Calculated properties

compound; symmetry; case; method; remark; result
the product complex of the gas-phase ligand exchange RuOF4 + Al(CH3)3 → RuO(CH3)F3 + Al(CH3)2F; -; singlet; ωB97X-D3(BJ); -; "entropy at 298 K and 1 bar relative to the separated reactants -169.3 J/(mol K); F-Al distance (additional bond between the two reactants) 1.87 Å; F-Al Mayer bond order (additional bond between the two reactants) 0.47; total Hirshfeld charge on the first reactant's atoms -0.15 e"
yttrium-doped tetragonal ZrO₂ (space group P42/nmc) with Y on 6.25% of its cation sites and compensating vacancies on 1.56% of its O sites; -; Zr₃₀Y₂O₆₃ SQS supercell, one configuration, matched to the polar phase's (111) plane at -2% biaxial strain, own lowest-energy orientation; GGA-PBEsol; not checked against measurements; mean optical permittivity 5.47
S_ad on free-standing ML GaS; -; -; HSE06; "the same atoms are lower as another defect; such values missed their lab check"; "transition level above valence band (+1/0) 0.20 eV; transition level below conduction band (+1/0) 3.04 eV; transition level relative to the vacuum level (+1/0) -6.58 eV"
Al3 Sc1; Pm-3m; paired Al and Sc vacancies; GGA-PBEsol; "the same calculation in r2SCAN missed its lab check on diffusion in compounds; a lower path may exist"; "migration barrier 1.83 eV; activation energy of diffusion, formation plus migration (stoichiometric crystal at 300 °C) 4.41 eV"
anatase (TiO₂); -; Mg substituting for Ti; r²SCAN; this charge state isn't settled; local moment on the Mg atom (charge +1, in its PAW sphere) 0.00 μB
atomic oxygen adsorbed on iridium (211) with oxygen preadsorbed at 7.7 atoms/nm²; -; surface cell area 1.82 nm²; optB88-vdW//rev-vdW-DF2; "the same calculation in rev-vdW-DF2 missed its lab check on clean surfaces; the clean surface's cell may differ in width"; change in adsorption energy from the clean surface (positive if weaker) 1.28 eV
Hf(OEt)4 adsorbed on α-cristobalite SiO2(101) with 4.9 single silanols per nm²; -; non-dissociative adsorption, θ = 0.61 nm⁻²; rev-vdW-DF2//r²SCAN+rVV10; "the same calculation in r2SCAN+rVV10 missed its lab check; counts from the monomer, though the vapour can be largely dimers; at best metastable, as a reacted form is lower in r2SCAN+rVV10"; adsorption energy (negative if bound) -1.32 eV
interstitial O₂ in an amorphous In–Ga–Zn oxide with atomic ratio In:Ga:Zn = 4:1:1; -; charge 0, as a triplet O2 molecule, with O bonded to no metal, and O bonded to In at 2.59 Å; r²SCAN; a learned potential made the glass; "O-O bond length 1.218 Å; highest harmonic wavenumber of the defect's atoms, with the host held 1473 cm-1; mean Bader charge of that O -0.08 e"
gas-phase electron-impact dissociative ionization e + GaF₃(CO) → GaF₂(CO)⁺ + F + 2e; -; -; B2GP-PLYP-D3(BJ)//ωB97X-D3(BJ); not checked against measurements; thermochemical threshold energy at 0 K 13.52 eV
single gas-phase pair of neutral Kr and Ru atoms; -; lowest electronic state found, unrestricted calculation; scalar-relativistic r²SCAN; -; "expectation value of S² (1.4 Å apart) 2.01; expectation value of S² (1.5 Å apart) 2.01; expectation value of S² (1.6 Å apart) 2.01; expectation value of S² (1.8 Å apart) 2.01; expectation value of S² (2 Å apart) 2.01; expectation value of S² (2.2 Å apart) 2.02"
reaction CH₃* + O* → CH₂* + OH* on the W(110) surface; -; -; RPBE//rev-vdW-DF2; -; activation barrier from the separately adsorbed reactants 1.45 eV
an isolated pair of neutral Kr and In atoms; -; lowest electronic state found, positive if the In end is positive; scalar-relativistic r²SCAN; -; "dipole moment (0.7 Å apart) -4.21 D; dipole moment (0.8 Å apart) -3.96 D; dipole moment (0.9 Å apart) -3.65 D; dipole moment (1 Å apart) -3.76 D; dipole moment (1.1 Å apart) -4.05 D; dipole moment (1.2 Å apart) -4.39 D"